First-principles data

| Crystal | Case | Theory | Remark | Result |
|---|---|---|---|---|
| amorphous In-Ga-Zn oxide (In:Ga:Zn = 1:1:4) | Zn atom (bonded to 4 O; 2.47 Å from the defect) at interstitial H (charge +1; as a hydroxyl; nearest metals Ga at 2.5 Å, Zn at 2.5 Å, Zn at 2.5 Å, Zn at 2.6 Å and Zn at 2.9 Å) | r²SCAN | such values missed their lab check; a learned potential made the glass | zinc-67 quadrupolar coupling C_Q -20.4 MHz; EFG asymmetry parameter η 0.84 |
| ferroelectric orthorhombic hafnium(IV) oxide | Hf vacancy (VHf), spin-polarized, total moment 1 μB at charge state -1 and 0 μB at charge state -2 | r²SCAN | such values missed their lab check | ΔE_rel at q = -1, initial geometry q = -2 0.93 eV; Huang–Rhys factor S for relaxation in charge state -1 from the geometry of charge state -2 23; effective harmonic phonon energy of the q = -1 potential energy curve in the -1/-2 configuration coordinate diagram 32 meV; ΔE_rel at q = -2, initial geometry q = -1 1.46 eV; Huang–Rhys factor S for relaxation in charge state -2 from the geometry of charge state -1 36; effective harmonic phonon energy of the q = -2 potential energy curve in the -1/-2 configuration coordinate diagram 36 meV |
| the reaction Ni(tmeda)Cl2* + H* → Ni(tmeda)Cl* + HCl* on Ni-terminated δ-Ni2Si(100) (axes b < a < c) | tmeda: tetramethylethylenediamine | rev-vdW-DF2 | this method missed its lab check; only an estimate, as no saddle converged | energy barrier measured from the isolated adsorbed reactants 1.07 eV |
| Si–O bond cleavage in SiH2(OSiH3)–OSiH3 (HSQ cluster model) by H2O in aqueous solution | 3 additional explicit water molecules, pure water, associative mechanism | r2SCAN-D4/SMD//B3LYP-D4 | this method missed its lab check; in ωB97M-V/SMD it lies below a neighboring minimum, so is no barrier from that side | Gibbs free energy change from the isolated reactants to the third transition state (coupled Si-O cleavage and H transfer) at 25 °C 56.6 kJ mol⁻¹ |
| Si–N bond cleavage by F⁻ in the silicon nitride cluster model Si(OH)3-NHSiH3 in aqueous solution | with 3 extra explicit water molecules and 1 M etchant, via an associative route | DLPNO-CCSD(T)/CBS//B3LYP-D4 plus ωB97M-V/SMD solvation | this method missed its lab check | ΔG of the reactant complex vs. separated reactants (25 °C) 16.9 kJ mol⁻¹; G_rel of the 1st TS (forming Si–F bond, 25 °C, zero at separated reactants) 44.3 kJ mol⁻¹; Gibbs free energy of the first intermediate (adduct) relative to the separated reactants at 25 °C 29.4 kJ mol⁻¹; G(TS2) − G(separated reactants) for H transfer at 25 °C 68.8 kJ mol⁻¹; Gibbs free energy of the second intermediate (adduct) relative to the separated reactants at 25 °C 64.9 kJ mol⁻¹; relative free energy ΔG of the adduct INT3 at 25 °C with the separated reactants as reference 43.3 kJ mol⁻¹ |
| electron-attachment-induced fragmentation of vapor-phase HfH2Cl2 into HfH2Cl⁻ and neutral Cl | - | PBE0-D3(BJ)//ωB97X-D3(BJ) | not checked against measurements | reaction threshold energy from thermochemistry at 0 K 4.72 eV |
| In-Ga-O in the amorphous phase (In:Ga at. ratio 1:5) | Ga atom (bonded to 4 O; 3.02 Å from the defect) at interstitial H (charge -1; as a hydroxyl; nearest metals Ga at 2.4 Å, Ga at 2.4 Å, In at 2.5 Å, In at 2.6 Å and Ga at 3.0 Å) | LAK on r2SCAN geometries | such values missed their lab check; a learned potential made the glass; metals trap two of the electrons, and in HSE06 such forms are almost never as stable as charge +1 | C_Q(⁷¹Ga) 34.6 MHz |
| gaseous NFCl⁻ | triplet, in loosely held pieces, anion of: chlorofluoronitrogen | B2GP-PLYP-D3(BJ)//ωB97X-D3(BJ) | a ground state's spin is unsure | S–T gap E_singlet − E_triplet (without ZPVE) 0.22 eV |